DFT results

With transition-state theory on optB88-vdW//r2SCAN+rVV10, we obtain for the reaction O-H* + Hf(NMe2)4 → O-Hf(NMe2)3* + HNMe2 (Hf(NMe2)4 = tetrakis(dimethylamido)hafnium) at a full inhibitor layer of 1,2,4-triazole (bound by triazole + OH* → C2H2N3* + H2O; 3.4 per nm²), less one molecule per cell, on amorphous SiO2 with 4.1 OH/nm² (at a gas pressure of 10 Pa, in a 1.45 nm² simulation cell) (remark: not checked against measurements; from a constrained structure, not a true saddle; one patch of a glass that a learned potential made; the slab has a lower form; with estimated vibrations) a log₁₀ of the net reaction rate per surface site (s⁻¹) at 150 °C, side reactions ignored of 4.1, a log₁₀ of the net reaction rate per surface site (s⁻¹) at 250 °C, side reactions ignored of 4.1 and a log₁₀ of the net reaction rate per surface site (s⁻¹) at 350 °C, side reactions ignored of 4.0.